Compound	Case	Method	Remark	Result
otherwise H-passivated C(111) diamond surface	reaction C2H2(g) → C2H2* (addition to dangling bonds; one C atom bonds to the bare site) at a bare C atom, a neighbouring C bears H, 0.88 nm² cell	ωB97M-V//r2SCAN+rVV10 with a CCSD(T) cluster correction	r2SCAN+rVV10 missed its lab check on barriers	activation barrier (from the adsorbed state) 0.38 eV; transition-state energy (relative to the separated reactants) 0.14 eV; reverse barrier 1.14 eV; overall barrier (largest rise from any state to a later one) 0.38 eV
Si–C bond cleavage by H₃PO₄ in the low-k organosilicate cluster model Si(OH)₃-CH₃ in aqueous solution	3 further explicit waters, etchant at 1 mol/L, dissociative path	r2SCAN-D4/SMD//B3LYP-D4	this method missed its lab check	Gibbs energy barrier at 25 °C (largest rise from the reactants or any minimum reached first) 148.5 kJ/mol; log10 of the Eyring rate per bond in s⁻¹ (25 °C, 1 mol/L of etchant) -13.2
Ge (germanium)	nitrogen at a substitutional site neighboring an interstitial hydrogen atom, at the measured lattice, charge 0	DFT (r2SCAN)	-	Bader charge of Ge (mean over 3 atoms 2.2 Å from the defect's centre) 0.38 e; Bader charge of Ge (one atom 2.6 Å from the defect's centre) -0.12 e; Bader charge of Ge (mean over 6 atoms 3.9 Å from the defect's centre) -0.01 e; Bader charge of Ge (one atom 4.0 Å from the defect's centre) -0.01 e; Bader charge of Ge (mean over 3 atoms 4.1 Å from the defect's centre) -0.01 e
the reaction H2* + O* → OH* + H* on Ru(0001) precovered with 7.9 O per nm²	1.02 nm² cell	r2SCAN+rVV10//rev-vdW-DF2	the same calculation in rev-vdW-DF2 missed its lab check on clean surfaces' barriers	activation barrier from the separately adsorbed reactants 0.75 eV; reverse activation barrier from the separately adsorbed products 1.00 eV; energy of the transition state less that on the clean surface, both relative to the gas 0.69 eV
the gas-phase ligand exchange MoO2Br2 + BH3 → MoH(O)2Br + BH2Br	-	collision-limit rate theory on ωB97M-V//ωB97X-D3(BJ)	not checked against measurements; no saddle was found, and the real rate may be far lower	log10 of an upper bound on the reaction probability per collision (100 °C, high-pressure limit) -4.3; log10 of an upper bound on the reaction probability per collision (200 °C, high-pressure limit) -3.1; log10 of an upper bound on the reaction probability per collision (300 °C, high-pressure limit) -2.4; log10 of an upper bound on the reaction probability per collision (400 °C, high-pressure limit) -1.9
monoclinic P21/c Hf₀.₅Zr₀.₅O₂ with 18.8% cation-site Sm doping and 4.69% of O sites vacant for charge compensation	stress-free, one quasi-random Hf13Zr13Sm6O61 cell	DFT (LDA)	not checked against measurements	shortest edge of the pseudocubic cell 5.165 Å; middle edge of the pseudocubic cell 5.188 Å; longest edge of the pseudocubic cell 5.290 Å
neutral C atom interacting with a neutral Ni atom in vacuum	lowest electronic state found	scalar-relativistic r2SCAN	-	highest occupied orbital energy (0.35 Å apart) -6.09 eV; highest occupied orbital energy (0.4 Å apart) -5.90 eV; highest occupied orbital energy (0.45 Å apart) -5.80 eV; highest occupied orbital energy (0.5 Å apart) -5.48 eV; highest occupied orbital energy (0.6 Å apart) -4.16 eV; highest occupied orbital energy (0.7 Å apart) -4.02 eV
InGaZnO₄ in a low-density amorphous state at 5.53 g/cm³	Ga atom (bonded to 5 O; 3.72 Å from the defect) at interstitial H (charge -1; as H on metal; nearest metals Zn at 1.6 Å, Zn at 1.7 Å, In at 2.3 Å, Ga at 3.3 Å and Zn at 3.5 Å)	DFT (r2SCAN)	not checked against measurements; a learned potential made the glass; usually not the lowest form at this charge; without the cell's charged background, about 0.2 eV higher per unit of positive charge; with the core hole its sign may differ	initial-state Ga 1s binding-energy shift (relative to its element's mean in the defect-free film) 0.07 eV; initial-state Ga 1s binding-energy shift (relative to the same atom without the defect) -0.09 eV
β-Si₃N₄(0001) surface with 6.0 NH₂ and 6.0 NH groups per nm²	Al atom (bonded to O and 2 C, and to N of the surface) of intact adsorbed AlMe2(OiPr), coverage 0.67 per nm²	r2SCAN ΔSCF on r2SCAN+rVV10 geometries	not checked against measurements	core-level Al 2p3/2 binding-energy shift (relative to Al bonded to O and 2 C in gaseous AlMe2(OiPr)) -2.81 eV; initial-state part of the Al 2p3/2 shift (relative to Al bonded to O and 2 C in gaseous AlMe2(OiPr)) -1.68 eV; final-state (screening) part of the Al 2p3/2 shift (relative to Al bonded to O and 2 C in gaseous AlMe2(OiPr)) -1.13 eV
TaCl5 adsorbed on fluorinated wurtzite ZnO(10-10), with 11.9 F per nm²	coverage 0.75 per nm², reacted: split into TaCl4 (on F, O and Zn) and Cl (on Zn), 1 Ta-Cl bond opened	rev-vdW-DF2//r2SCAN+rVV10	not checked against measurements; the surface is metastable, as it has a lower form; other products may be lower	reactive adsorption energy from the gas (negative if exothermic) -1.82 eV
(100) ScF₃ at the fivefold site	reaction Sc* + 3 F* + 3 SiCl4(g) → Sc vacancy + ScCl3(g) + 3 SiFCl3(g) at a top Sc atom (originally bonded to 5 F), 1.62 nm² cell	HSE06-D3(BJ)//r2SCAN+rVV10	r2SCAN+rVV10 missed its lab check on which materials etch; the vacancy's form may be peculiar to r2SCAN+rVV10	overall reaction energy per atom removed 4.75 eV
amorphous Al₂O₃ with an unpassivated surface	reaction AlCl3* + NH3(g) → AlCl3(NH3)* at a top Al atom (originally bonded to 3 O), 1.11 nm² cell	r2SCAN+rVV10	not checked against measurements; a state may be metastable; one patch of a glass that a learned potential made	reaction energy of the ligand's uptake -1.26 eV
Ge-Si bond breaking by F⁻(aq) in SiGe modeled as a Ge(GeH₃)(SiH₃)(OH)-SiH₃ cluster	3 further explicit waters, etchant at 1 mol/L, direct path with no adduct	ωB97M-V/SMD//B3LYP-D4	this method missed its lab check; no saddle was found, so a constrained structure stands in for it	electronic energy of the first transition state relative to the separated reactants (Ge-F forms and Ge-Si breaks) 77.5 kJ/mol
gas-phase dissociation GeCl3(NEt2)⁻ → GeCl3⁻ + NEt2	-	ωB97M-V//ωB97X-D3(BJ)	not checked against measurements	dissociation energy at 0 K 0.56 eV
InN (indium nitride)	interstitial carbon atom	hybrid DFT (HSE06)	-	distance from the C atom to its nearest neighbour, N (charge +4) 1.23 Å
amorphous HfO₂ with an areal OH density of 6.7 groups/nm²	reaction O-H* + ZrCp(NMe2)3 → O-Zr(C5H5)(NMe2)2* + HNMe2 (first ligand exchange), 1.19 nm² cell	rev-vdW-DF2//r2SCAN+rVV10	not checked against measurements; one patch of a glass that a learned potential made	adsorption energy before reaction (negative if bound) -1.30 eV; reaction energy (from the separated reactants to the separated products, at the best site found) -1.61 eV